Calculated properties

Q: What does DFT (LDA) give for IrMn (P4/mmm)?
A: The calculated band gap is 0.0 eV.

Task: estimate the DFT (r2SCAN) result for HfS4V (C2/m).
Answer: net magnetic moment 0.2 μB/atom